Computed values

Calculations on the reaction O-H* + InMe3 → O-InMe2* + CH4 (first ligand exchange) on hydroxylated monoclinic HfO2(001), with 7.6 bridging OH per nm² (simulation box cross-sectional area: 1.06 nm2) with r²SCAN+rVV10 (remark: charges from the smooth valence density) yield a transition-state Bader charge of the reacting hydrogen atom of 0.47 e, a transition-state Bader charge of the reacting indium atom of 1.41 e and a transition-state Bader charge of the reacting carbon atom of -0.39 e.